Calculated properties

1. α-In₂Se₃-type monolayer of Al₂SeTe₂ (Se-Al-Te-Al-Te from the bottom), relaxed from a polar start, fourfold metal below and sixfold above: PBEsol (remark: not checked against measurements; another form is lower than the polar one) lattice constant 3.942 Å
2. a shorted capacitor of wurtzite Al0.67Sc0.33N (0001) on Pt(111) and under W(110), 8 cation planes thick, ordered alloy with zigzag chains of the rarer cation, fcc Pt and bcc W strained to fit the film, abrupt single-domain model, polarized away from the top interface: PBEsol on r2SCAN+rVV10 geometries (remark: the same calculation in HSE06 missed its lab check; an electrode reconstructed) electron barrier (interface that the polarization points away from) 0.79 eV, electron barrier (interface that the polarization points toward) 1.90 eV, hole barrier (interface that the polarization points away from) 2.13 eV, hole barrier (interface that the polarization points toward) 1.02 eV
3. elementary step CH₃N(CH₂)CH₂* + * → CH₃N(CH)CH₂* + H* on NiAl(100) with Al termination: r2SCAN+rVV10//rev-vdW-DF2 (remark: the same calculation in rev-vdW-DF2 missed its lab check) activation barrier from the adsorbed reactant 1.29 eV
4. O added to a regular As-As bond near the interface of Al₂O₃ on the As-terminated (001) face of In₀.₅Ga₀.₅As, 1.2 Å into the In0.5Ga0.5As from interface 1, the upper As-terminated (001) face of In0.5Ga0.5As against Al2O3: HISS (remark: one site in one model; one charge is only metastable; the passivant doesn't stay bonded at the defect; the defect moves or rebonds away from this site; a nearby site is lower; a lower state of another sort isn't counted; includes a wider rearrangement of the stack; the same calculation in HSE06 missed its lab check) transition level above valence band of In0.5Ga0.5As (-1/-2) -0.84 eV
5. zirconium diffusion along the (101̄2)[12̄10] symmetric tilt grain boundary in hexagonal close-packed ruthenium: RPBE (remark: the same calculation in r2SCAN missed its lab check) energy of the substitutional Zr above the most stable state of Zr there 0.00 eV, energy of the pair of substitutional Zr and a vacancy on Ru sites above the most stable state of Zr there 1.18 eV
6. isolated Sc atom on substrate-free 1H-WSe₂ single layer with two side-by-side through-thickness Se divacancies: RPBE on r2SCAN+rVV10 geometries (remark: the same calculation in r2SCAN+rVV10 missed its lab check) binding energy (at its deepest site, against the free atom, positive if bound) 4.22 eV, energy relative to the free atom (at the transition state for passing through) -2.93 eV, energy relative to an adatom on the pristine sheet (at its deepest site) -3.31 eV, energy relative to an adatom on the pristine sheet (at the transition state for passing through) -2.03 eV
7. interstitial metal atom, Sc, in organosilicate low-k dielectric (SiCOH) with [CH3]/[Si] = 2/3, charge +1, mean over cells: r2SCAN (remark: the glass is a bond-switching model; charge or spin leaves the guest in some cells; an electronic state is unsure; a saddle is unconfirmed) Bader charge of Sc (at the transition state of migration) 1.76 e, net spin moment (at the transition state of migration) 0.0 μB, distance from Sc to its nearest atom (at the transition state of migration) 1.86 Å, strain energy of the glass (at the transition state of migration) 7.95 eV
8. hafnon (hafnium silicate), manganese at the silicon position (MnSi): r2SCAN distance from the Mn atom to its nearest neighbour, O (charge 0) 1.75 Å, displacement of the Mn atom from the lattice site (charge 0) 0.00 Å, distance from the Mn atom to its nearest neighbour, O (charge -1) 1.82 Å, displacement of the Mn atom from the lattice site (charge -1) 0.00 Å, distance from the Mn atom to its nearest neighbour, O (charge -2) 1.90 Å, displacement of the Mn atom from the lattice site (charge -2) 0.00 Å
9. bare Ir(111), band of the bend of CH bonded to two C and Pt (the 4th highest in wavenumber of 4 such; one mode per cell) at the reacting site after the step Pt(MeCp)Me3 → C9H15Pt* + H* (Pt(MeCp)Me3 dissociates at a C-H bond of the ring's methyl), 1.0 nm² cell: PBEsol (remark: not checked against measurements; the product may have lower forms) infrared intensity (per cell, field normal to the surface) 1.6 km/mol
10. gaseous YCl2I, name: dichloroiodoyttrium: binary-encounter-Bethe (BEB) theory on G0W0 levels//ωB97X-D3(BJ) (remark: not checked against measurements) total electron-impact ionization cross section at 12 eV 0.913 Å², total electron-impact ionization cross section at 15 eV 4.03 Å², total electron-impact ionization cross section at 20 eV 8.31 Å², total electron-impact ionization cross section at 30 eV 13.2 Å², total electron-impact ionization cross section at 50 eV 16.4 Å², total electron-impact ionization cross section at 70 eV 16.6 Å²
11. Si₃N₄ (amorphous, 4.3 NH₂ + 4.3 NH per nm²), surface Si atom (bonded to 3 N, and to O of the adsorbate; 1.8 Å below the adsorbate-free surface's top heavy atom) beside reacted 2,2,6,6-tetramethyl-3,5-heptanedione (enol) (inserted into a surface Si-N bond), coverage 0.43 per nm²: HSE06 ΔSCF on r2SCAN+rVV10 geometries (remark: its lab check passed, but had no case like this; one small patch, and a learned potential made the glass; the surface is metastable, as it has a lower form; other products may be lower) core-level Si 2p3/2 binding energy (from the vacuum level of the adsorbate-free surface, calibrated to one measured line) 105.64 eV, core-level Si 2p3/2 binding-energy shift (relative to the substrate's own line) 0.37 eV
12. 6-atom Ag cluster on the bare RuO₂(110) surface, unreacted with the surface: RPBE (remark: the same calculation in r2SCAN+rVV10 missed its lab check; the slab's magnetism may be an artefact) energy of the heaped or upright form less the flat-lying form -0.40 eV
13. a Si dangling bond (backed by three N) with added F near the interface of Si3N4 on GaN(1-100), 4.5 Å into the amorphous Si3N4 from interface 1: r2SCAN (remark: one site in one model; the site was built around H, so may be tight; a lower structure may be missing; not checked against measurements) binding energy (positive if bound) relative to interstitial F 4.7 Å into the amorphous Si3N4 (Fermi level at the VBM of GaN) 2.28 eV, binding energy (positive if bound) relative to interstitial F 4.7 Å into the amorphous Si3N4 (Fermi level at mid-gap of GaN) 2.28 eV, binding energy (positive if bound) relative to interstitial F 4.7 Å into the amorphous Si3N4 (Fermi level at the CBM of GaN) 2.28 eV
14. zinc-blende cadmium telluride (space group No. 216), chlorine–phosphorus defect pair (ClTe–PTe), charge 0, Cs symmetry, local vibrational mode: the 4th highest of 4, mostly of atoms other than the defect's P and Cl: r2SCAN (remark: may lie within the host's longitudinal optical band) share of the mode's kinetic energy (on a Cd 2.47 Å from the defect's P) 0.15, share of the mode's kinetic energy (on a Cd 2.51 Å from the defect's P, the higher in share of 2 such) 0.11, share of the mode's kinetic energy (on a Cd 2.51 Å from the defect's P, the lower in share of 2 such) 0.11, share of the mode's kinetic energy (on a Cd 2.53 Å from the defect's P) 0.09, share of the mode's kinetic energy (on a nearby Te, the higher in share of 2 such) 0.07, share of the mode's kinetic energy (on a nearby Te, the lower in share of 2 such) 0.07
15. HZO (space group No. 7), aluminum–tantalum defect pair (AlHf–TaHf), polar orthorhombic phase, Hf and Zr in alternate (001) planes, charge -1, spin 1/2, about C1 symmetry, nucleus: Zr with 7 O at 2.02 to 2.31 Å, 3.43 Å from the atom with the most spin: HSE06 (remark: hardly checked against measurements for such a metal; the isotropic part is numerically unsure by about 3 MHz; the isotropic part lacks core polarization) isotropic ⁹¹Zr hyperfine coupling a -7.03 MHz
16. TiN/o-HfO₂/TiN stack in short circuit ((001)-oriented Pca2_1 film, Ti-terminated (111) electrodes), 8 cation planes thick, rock-salt TiN strained to fit the film, abrupt single-domain model, polarization counted from cubic fluorite, with 1/2 O removed for each outermost cation at its top interface, polarized toward the top interface: TASK on r2SCAN+rVV10 geometries (remark: not checked against measurements; electrons in the film probably pin an interface's barrier) shift of the top interface's electron barrier from the stoichiometric interface's -1.24 eV
17. amorphous InGaZnO₄ with a surface OH density of 6.9 nm⁻², band of the O-H stretch of OH bonded to Ga (one mode per cell) at the reacting site before the step O-AlCl2* + H2O → O-AlCl(OH)* + HCl (earlier: AlCl3 monomer binds at O-H and loses Cl as HCl), 1.2 nm² cell: rev-vdW-DF2 (remark: such values missed their lab check in r2SCAN+rVV10; one small patch, and a learned potential made the glass) harmonic wavenumber 3674 cm-1
18. diamond (carbon), magnesium interstitial (Mgᵢ), charge -2, no free-carrier scattering: PBEsol (partly with r2SCAN force constants) + T-matrix and Boltzmann transport (remark: the same calculation in r2SCAN missed its lab check on dopants that give free carriers; rough, as it's largely extrapolated to long waves; from a small supercell, whose images affect the defect strongly) lattice thermal conductivity at 300 K (1e21 defects/cm³) 154 W/(m K)
19. the reaction Rh(EtCp)(chd)* + O* → Rh(cyclo[CH2CHCHCHCHCH])(EtCp)* + OH* on Rh(211) precovered with 7.9 O per nm², 1.78 nm² cell, chd: 1,3-cyclohexadiene: rev-vdW-DF2 (remark: the surface itself rearranges; the layer rearranges into a higher form than its reference, and a lower one may exist; the barrier may be too low, as DFT didn't follow the whole path) C-H distance in the transition state (breaking bond) 1.35 Å, H-O distance in the transition state (forming bond) 1.40 Å, magnitude of the transition state's imaginary frequency (rigid slab) 1366 cm-1, net Bader charge on the adsorbate in the transition state 0.11 e, zero-point correction to the forward barrier -0.12 eV
20. F substituting for Cu at the Σ5 (310)[001] symmetric tilt grain boundary in fcc Cu, one F atom per 0.20 nm² of boundary, pulled along its normal at 0 K with the lateral lattice held, 40-site bicrystal 3.6 Å across at its narrowest with boundaries 12 Å apart: RPBE (remark: not checked against measurements) last normal stress before it first gives way 7.1 GPa
21. germanium-doped GaP (F-43m) with a dopant concentration of 3.9×10²⁰ atoms/cm³ (1.56% of the phosphorus replaced), periodic array of neutral dopants, at the undoped r2SCAN lattice, no spin-orbit coupling: r2SCAN (remark: not checked against measurements; the mass is rough, as the band is strongly mixed) band velocity relative to the undoped band's (corrected for the array's band folding, at the Fermi surface) 0.88
22. amorphous indium gallium zinc oxide with an atomic ratio of In:Ga:Zn = 3:1:1, H atom (neighbours Zn at 1.66 Å (which has 4 O), In at 2.15 Å (5 O), In at 2.36 Å (5 O); nearest O at 2.42 and 2.47 Å) at an O vacancy with one H 2.9 Å away (charge 0; as H on metal; the missing O was bonded to 2 In, 1 Ga and 1 Zn; the metals nearest to the vacant site are Ga at 1.6 Å, In at 2.2 Å, In at 2.3 Å, Zn at 2.4 Å and Ga at 3.2 Å): r2SCAN (remark: a learned potential made the glass; the structure isn't a minimum in HSE06; it may ionize in a larger cell; this form is never the stable one in HSE06) net s spin on the atom (in its PAW sphere) 0.016 electrons
23. a 2-atom Sn cluster on bare TiC(100), lowest form found, unreacted with the surface: RPBE (remark: the same calculation in r2SCAN+rVV10 missed its lab check) binding energy per atom against isolated adatoms (positive if bound) 0.59 eV, energy to detach one atom as an isolated adatom 1.19 eV, binding energy per atom against free atoms (positive if bound) 2.75 eV
24. fluorine interstitial defect in amorphous In-Ga-Zn oxide of metal composition In:Ga:Zn = 10:1:1, mean over sites: HSE06 (relaxed in HSE06) + transition-state theory with r2SCAN prefactors (remark: a learned potential made the glass; not checked against measurements; a lower hop is often missed; one hop doesn't show how mobile it is) log10 of the lowest-barrier hop's rate per second (charge -1, F moves to another place, at 100 °C) -2.6, log10 of the lowest-barrier hop's rate per second (charge -1, F moves to another place, at 250 °C) 1.8, log10 of the lowest-barrier hop's rate per second (charge -1, F moves to another place, at 400 °C) 4.3
25. Zr adatom on a free-standing 1T-TiS₂ monolayer with a nearest-neighbour S divacancy across the layer, one vacancy in the top and one in the bottom face: HSE06+rVV10 on r2SCAN+rVV10 geometries (remark: the same calculation in r2SCAN+rVV10 missed its lab check; the empty opening is metastable; at its deepest site the atom has taken the place of one Ti, which it pushed off; a lower state that displaces an atom of the sheet isn't counted) binding energy (at its deepest site, against the free atom, positive if bound) 7.03 eV, energy relative to an adatom on the pristine sheet (at its deepest site) -0.86 eV
26. wurtzite aluminum nitride, oxygen–zirconium defect pair (ON–ZrAl), charge -1, Cs symmetry: RPBE at r2SCAN's lattice mean distance from O to 2 Al neighbours (for the defect's O) 1.784 Å
27. amorphous indium gallium zinc oxide with an atomic ratio of In:Ga:Zn = 2:3:1, O atom (bonded to 1 In and 2 Ga; 3.29 Å from the defect) at interstitial H (charge -1; as H on metal; nearest metals Ga at 1.7 Å, In at 2.2 Å, Ga at 2.8 Å, Zn at 2.9 Å and In at 3.0 Å): LAK on r2SCAN geometries (remark: such values missed their lab check; a learned potential made the glass; usually not the lowest form at this charge; includes a lasting rearrangement of the glass) quadrupole coupling C_Q of ¹⁷O 4.33 MHz
28. rhombohedral perovskite lanthanum aluminate, arsenic interstitial (Asᵢ), with the pure elements as reservoirs: HSE06 (remark: a lower state may be missing; the guest may have taken a host atom's site; an unsure finite-size correction; not checked against measurements) formation energy with Fermi level at valence band top (charge +5) -2.80 eV
29. alpha-quartz silica (space group No. 154), phosphorus–zirconium defect pair (PSi–ZrSi), charge 0, spin 1/2, about C1 symmetry, nucleus: Si with 4 O at 1.60 to 1.63 Å, 3.0 Å from the atom with the most spin: PBEsol on HSE06 geometries (remark: this charge is never the stable one; the isotropic part lacks core polarization) isotropic ²⁹Si hyperfine coupling a -10.4 MHz, axial ²⁹Si hyperfine coupling b (A∥ = a + 2b) -0.70 MHz
30. splitting of the Si–Si bond of the Si model cluster SiH₃-SiH₃ on reaction with the HF₂⁻ anion under aqueous conditions, no further explicit waters, etchant at 1 mol/L, associative path: ωB97M-V/C-PCM//B3LYP-D4 (remark: this method missed its lab check; B3LYP-D4 and ωB97M-V disagree, so the saddle may be misplaced; with so few waters the barrier may be far off) Gibbs energy barrier at 25 °C (largest rise from the reactants or any minimum reached first) 71.0 kJ/mol, log10 of the Eyring rate per bond in s⁻¹ (25 °C, 1 mol/L of etchant) 0.4
31. V_O + 2H defect close to the Al₂SiO₅/GaN(0001) interface, 0.8 Å into the amorphous Al2SiO5 from interface 1, the Ga face, (0001), of GaN against Al2SiO5: TASK (remark: one site in one model; the passivant doesn't stay bonded at the defect; its depth differs with its charge; the same calculation in HSE06 missed its lab check) transition level above valence band of GaN (+4/+2) 0.39 eV
32. cubic Y2O3 (space group Ia-3), Ge on Y's site next to N on O's site, charge +3, C1 symmetry, local vibrational mode: the highest of 2, mainly a stretch of O-N: PBEsol at r2SCAN's lattice (remark: its lab check passed, but had no case like this) harmonic wavenumber 1091 cm-1